* Cu5Ag (space group P-3m1): WC (remark: doubtful: it includes the strain energy of another functional's geometry) energy of formation 0.10 eV/atom